{"formula": "bare Ru(0001) surface versus an amorphous Si3N4 surface with 4.3 NH2 per nm² and 4.3 NH per nm²", "case": "initial uptake of tetrakis(dimethylamido)titanium after the inhibitor acetylacetone (enol) (100 Pa; a layer with a one-molecule gap in each cell wherever it stays), 10 Pa precursor partial pressure", "xc": "transition-state theory on optB88-vdW//r2SCAN+rVV10 (no better than guessing on published processes)", "remark": "r2SCAN+rVV10 missed its lab check on sticking probabilities; first steps on ideal surfaces, not a film's selectivity; one patch of a glass that a learned potential made; the slab has a lower form; this approach missed its lab check on selectivity; uptake on Ru(0001) may be too high", "log10 of the uptake rate on Ru(0001) over that on Si3N4 (150 °C)": 30.2, "log10 of the uptake rate on Ru(0001) over that on Si3N4 (250 °C)": 25.9, "log10 of the uptake rate on Ru(0001) over that on Si3N4 (350 °C)": 21.9}